Computed values

According to r2SCAN + SOC, electrons in Sc2WO6 (P42/mnm) has a peak τ-scaled power factor σS²/τ at 300 K of 10 ×10¹⁰ W/(m K² s), a peak τ-scaled power factor σS²/τ at 600 K of 17 ×10¹⁰ W/(m K² s) and a peak τ-scaled power factor σS²/τ at 900 K of 18 ×10¹⁰ W/(m K² s).
At the r²SCAN level, monoclinic WO3 (No. 14) (600 K) shows a lattice thermal conductivity along the a axis of 5.4 W/(m K), a lattice thermal conductivity along the b axis of 3.4 W/(m K) and a lattice thermal conductivity along the c axis of 4.0 W/(m K).
According to r2SCAN and HSE06, trigonal Bi1 O6 Ru1 Ti1 (No. 149) has a wavenumber of the most intense infrared band of 390 cm-1, an IIR of the strongest band of 5895 km/mol, a total integrated IR intensity of 16885 km/mol and a maximum polar LO phonon wavenumber of 716 cm-1.
According to r²SCAN, rhombohedral C1 N2 O1 Sr2 (No. 166) has an average second-order on-site IFC of Sr atoms of 115 N/m, an average second-order on-site IFC of C atoms of 868 N/m, an average second-order on-site IFC of O atoms of 75 N/m and an average second-order on-site IFC of N atoms of 490 N/m.
According to r2SCAN+U, CoMn2SiO4 (Cm) (at 600 K) has a lattice thermal conductivity along the a axis of 1.9 W/(m K), a lattice thermal conductivity along the b axis of 2.0 W/(m K) and a lattice thermal conductivity along the c axis of 1.6 W/(m K).
At the r2SCAN+rVV10 and r2SCAN level, tetragonal Ag2 Ge1 Mg1 Se4 (No. 82) (remark: signs depend on the cell's orientation) shows an e14 coefficient of 0.43 C/m2, an e15 coefficient of -0.06 C/m2, an e31 coefficient of -0.03 C/m2 and an e36 coefficient of 0.12 C/m2.
At the r2SCAN+rVV10 and r2SCAN level, orthorhombic N1 Sb1 Sr4 Te1 (No. 63) shows a dimensionless Fröhlich coupling strength for electrons of 1.22, an electron-polaron binding energy Eb of 35 meV, an electron polaron mass of 0.39 m₀, a hole Fröhlich coupling constant of 1.50, a binding energy of the hole polaron of 43 meV and a polaron-renormalized hole effective mass of 0.66 m₀.
According to r²SCAN, tetragonal Au2 In1 Pd5 (No. 139) has a superconducting Tc for a Coulomb pseudopotential of 0.10 of 0.00 K and a superconducting Tc for a Coulomb pseudopotential of 0.16 of 0.00 K.
According to HSE, orthorhombic Cd1 S2 Zn1 (No. 33) has an optical dielectric constant of 5.13, an index of refraction of 2.27, an optical birefringence of 0.027, a sub-gap reflectivity R of 0.150 and an αe of 12.3 Å³ per formula unit.
According to r2SCAN+rVV10, BaCaZnP2 (Cmc21) has an rms vibrational amplitude of barium along a single axis at T = 0 K of 0.041 angstrom, an rms vibrational amplitude of calcium along a single axis at T = 0 K of 0.050 angstrom, an rms vibrational amplitude of zinc along a single axis at T = 0 K of 0.048 angstrom and an rms vibrational amplitude of phosphorus along a single axis at T = 0 K of 0.051 angstrom.
At the r2SCAN+rVV10 level, orthorhombic KHg(CN)2Cl·H2O (No. 62) shows a phonon contribution to the Helmholtz free energy (T = 50 K) of 115 meV atom⁻¹, a phonon contribution to the Helmholtz free energy (T = 100 K) of 111 meV atom⁻¹, a phonon contribution to the Helmholtz free energy (T = 200 K) of 94 meV atom⁻¹, a phonon contribution to the Helmholtz free energy (T = 298 K) of 69 meV atom⁻¹, a phonon contribution to the Helmholtz free energy (T = 600 K) of -42 meV atom⁻¹ and a phonon contribution to the Helmholtz free energy (T = 1000 K) of -239 meV atom⁻¹.
According to r²SCAN, rhombohedral ordered In0.25Al0.75BO3 (No. 155) has a max. longitudinal piezo coefficient e of 0.40 C/m2, an effective d33 along the optimum direction of 1.5 pC/N, a max. shear d coefficient of 3.3 pC/N, a magnitude of dh of 0.0 pC/N, a maximum longitudinal piezoelectric voltage coefficient of 18.1 mV m/N and a largest electromechanical coupling k_t² of 0.4 %.